Formula & System & Theory & Remark & Result \\
\hline
a-InGaZnO₄ (low density, 4.75 g/cc) & 11 non-hydroxyl O atoms (those within 4 Å of the defect) at interstitial H (charge +1; as a hydroxyl; nearest metals Ga at 2.4 Å, Zn at 2.5 Å, Zn at 2.7 Å, Zn at 2.7 Å and Zn at 3.2 Å) & r²SCAN & not checked against measurements; a learned potential made the glass; without the cell's charged background, about 0.2 eV higher per unit of positive charge & mean initial-state O 1s binding-energy shift (relative to the same atoms without the defect) 0.26 eV \\
hydroxylated (101) surface of α-cristobalite SiO₂ with 4.9 single silanol groups nm⁻² & etch step (*O)Si(OH)3 + H2O(g) + H2O(g) → *OH + H2O(g) + Si(OH)4(g) (H2O breaking the last Si-O back bond, with a second H2O as the proton's relay; once the site has reacted with 2 H2O), 1.63 nm² supercell & HSE06-D3(BJ)//r²SCAN+rVV10 & r2SCAN+rVV10 missed its lab check on barriers; a higher saddle may lie on the way; the saddle covers only a later part of the step & activation barrier (from the adsorbed state) 2.56 eV; transition-state energy (relative to the separated reactants) 1.11 eV \\
the gas-phase dissociation GaCl3(SMe2) → GaCl3 + Me2S & - & ωB97M-V//ωB97X-D3(BJ) & not checked against measurements & bond dissociation energy at 0 K 1.14 eV \\
splitting of surface-bound C₆H₆ into surface-bound cyclo[CCHCHCHCHCH] and one H adatom on the (0001) face of cobalt & - & RPBE//rev-vdW-DF2 & - & energy of the transition state relative to the gas-phase reactant 1.33 eV \\
polar Pca2₁ phase of HfO₂ with 6.25 cat.% Ti & epitaxial constraint: polar phase (111), biaxial strain +3%, orientation of lowest energy for this phase, 1 SQS, Hf₃₀Ti₂O₆₄ & r²SCAN+rVV10 & not checked against measurements & shortest edge of the pseudocubic cell 5.060 Å; middle edge of the pseudocubic cell 5.072 Å; longest edge of the pseudocubic cell 5.317 Å \\
Σ3 [11̄0] (111̄)/(1̄1̄5) asymmetrical tilt grain boundary in bcc niobium & - & PBEsol + Landauer transport & the same calculation in r2SCAN missed its lab check & specific resistance 0.437 fΩ m²; mean electron reflection probability (incident from the (11-1) grain) 45.0 %; mean electron reflection probability (incident from the (-1-15) grain) 46.2 %; Landauer conductance per area 1.044 ×10¹⁵ S/m² \\
Cu adatom on freestanding h-BN monolayer with one missing hexagonal ring (six atoms) & - & HSE06+rVV10 on r²SCAN+rVV10 geometries & the same calculation in r2SCAN+rVV10 missed its lab check & binding energy (at its deepest site, against the free atom, positive if bound) 3.72 eV; energy relative to an adatom on the pristine sheet (at its deepest site) -3.46 eV \\
decomposition step of surface-bound cyclic CCH(O)CH₂CH₂CCHCH₂CH₂ to cyclic CCH(O)CH₂CH₂CCHCH₂CH plus adsorbed H on Rh(111) & - & rev-vdW-DF2 & - & C-H distance in the transition state (breaking bond) 1.53 Å; magnitude of the transition state's imaginary frequency (rigid slab) 843 cm-1; net Bader charge on the adsorbate in the transition state -0.68 e; zero-point correction to the forward barrier -0.12 eV \\
As_2O≡Ga• centre near the interface of Al₂O₃ on cation-terminated In₀.₅Ga₀.₅As(001) & depth 0.4 Å in In₀.₅Ga₀.₅As from interface 1, upper cation-terminated In₀.₅Ga₀.₅As(001)/Al₂O₃ interface & HSE & one site in one model; one charge is only metastable; this method failed its lab check on Si and SiC & vertical level above valence band of In0.5Ga0.5As (charge 0 to -1) 1.34 eV; relaxation energy after the vertical transition (charge 0 to -1) 0.39 eV; vertical level above valence band of In0.5Ga0.5As (charge -1 to 0) 0.38 eV; relaxation energy after the vertical transition (charge -1 to 0) 0.57 eV; mass-weighted displacement ΔQ between the charge states (0/-1) 4.5 amu^½ Å \\
isolated slab with 6 metal-atom layers built from bulk P21/c Hf₀.₅Zr₀.₅O₂ in the (1̄11) orientation & alternating Hf/Zr planes, (2×1) surface cell, no adsorbates & LDA on r²SCAN+rVV10 geometries & not checked against measurements & surface energy (mean of both faces) 1.34 J/m2; energy relative to the bulk monoclinic (P21/c) phase 306.7 meV per cation; magnitude of the difference between its faces' vacuum levels 0.01 eV \\
HCl adsorbed on zinc-blende ZnS(110), with one H2S for each top Zn, a third of them split into SH and H & non-dissociative adsorption, θ = 0.82 nm⁻² & r²SCAN+rVV10 & the surface is metastable, as it has a lower form; at best metastable, as a reacted form is lower in r2SCAN+rVV10 & net Bader charge on the adsorbate -0.11 e; vacuum level shift on adsorption 0.21 eV \\
the gas-phase reaction CH3C(CH2)NH2 → CH3C(CH2)NH + H & - & a collision-limit estimate on PBE0-D3(BJ) with Lindemann falloff & not checked against measurements & log10 of an upper bound on the rate constant in s⁻¹ (300 °C, in 100 Pa of N2) -16.5 \\